1. CH3OH* dissociation to CH2OH* + H* on CH2CHCH2/Ru(0001) with 2.9 CH2CHCH2 species/nm², surface cell area 1.02 nm²: harmonic transition-state theory on rev-vdW-DF2 (remark: this method missed its lab check on clean surfaces' barriers; any barrier to entering the layer is left out) log10(reaction probability per collision from the gas) at 300 °C, site blocking by the layer ignored -5.4
2. tetragonal rutile SnO2, point defect Zn_Sn, charge +1, spin 3/2, about Cs symmetry, nucleus: Sn with 6 O at 2.06 to 2.09 Å, 4.24 Å from the atom with the most spin, mean of 2 alike: DD-PBE0 on HSE06 geometries (remark: a lower, rearranged state exists; the isotropic part lacks core polarization) ¹¹⁹Sn isotropic hyperfine parameter 7.70 MHz, ¹¹⁹Sn dipolar hyperfine coupling T (A∥ = a_iso + 2T) -0.41 MHz